First-principles data

At the HSE level, a (100)-oriented surface of Gd2S3-type scandia in Pnma (11.2 Å film) shows an average distance from each atom to its closest neighbor of 2.079 angstrom, a slab thickness between the outermost nuclei of 10.44 angstrom and a smallest interatomic separation of 2.017 angstrom. At the r²SCAN level, a (010)-oriented surface of copper germanium sulfide (Cu2GeS3) in Fdd2 (11.2 Å film) shows an average distance from each atom to its closest neighbor of 2.229 angstrom, a slab thickness between the outermost nuclei of 9.820 angstrom and a smallest interatomic separation of 2.174 angstrom.